DFT results

We ran PET-OMAD-S (machine-learned potential) on the Ga2MgSiN4 (100) surface [I-42m] (9.1 Å thick) and found that its surface energy is 3.20 J/m2. When the (110) surface of TaNb2Al [P4/mmm] (4.8 Å film) is calculated with PET-MAD-S 1.6 (machine-learned potential), the surface energy is 2.20 J/m2. We ran DFT-LDA on the Co3Ir2 (110) surface [I4/mmm] (7.5 Å thick) (remark: doubtful: it includes the strain energy of another functional's geometry) and found that its surface energy is 3.60 J/m2. When the Fe2Mg (10-10) surface [P6_3/mmc] (8.3 Å thick) is calculated with PET-OMat-S (machine-learned potential), the surface energy is 1.45 J/m2. We ran vdW-DF3-opt2 on the D022 Ni3Mo (100) surface (7.1 Å thick) (remark: doubtful: it includes the strain energy of another functional's geometry) and found that its surface energy is 2.89 J/m2. When the Al3CuY2 (11-20) surface [P3m1] (8.9 Å thick) is calculated with DFT (PBEsol), the surface energy is 1.50 J/m2. When the PdPtMg3 (110) surface [Cmcm] (8.8 Å thick) is calculated with optPBE-vdW (remark: doubtful: it includes the strain energy of another functional's geometry), the surface energy is 1.17 J/m2. When the InBaP (100) surface [Pnma] (11.4 Å thick) is calculated with r2SCAN meta-GGA, the surface energy is 0.81 J/m2. When the AgAuTiMg (110) surface [F-43m] (9.1 Å thick) is calculated with DFT (PBEsol), the surface energy is 1.39 J/m2. When the Na2RbCs3As2 (11-20) surface [P3m1] (8.1 Å thick) is calculated with DFT (PBEsol), the surface energy is 0.28 J/m2. When the (001) surface of GaP [P42/mnm] (7.7 Å film) is calculated with TPSS (remark: doubtful: it includes the strain energy of another functional's geometry), the surface energy is 0.64 J/m2. In experiments on GaP (F-43m), the surface energy is 2.6 J/m² (single crystal, (100) face, indentation bend fracture). When the MgBaH4 (110) surface [Cmcm] (7.9 Å thick) is calculated with r2SCAN meta-GGA, the surface energy is 0.59 J/m2. We ran SG4 on the ZnSrCl4 (001) surface [I4_1/a] (3.6 Å thick) (remark: doubtful: it includes the strain energy of another functional's geometry) and found that its surface energy is 0.16 J/m2. When the (110) surface of SrLa4 [I4/mmm] (7.8 Å film) is calculated with optB88-vdW (remark: doubtful: it includes the strain energy of another functional's geometry), the surface energy is 0.88 J/m2. When the Mo4W8V (10-11) surface [R-3m] (11.4 Å thick) is calculated with r2SCAN+SOC (remark: doubtful: it includes the strain energy of another functional's geometry), the surface energy is 3.75 J/m2. When the Al2Sc (10-10) surface [P6_3/mmc] (4.6 Å thick) is calculated with r2SCAN meta-GGA, the surface energy is 1.36 J/m2.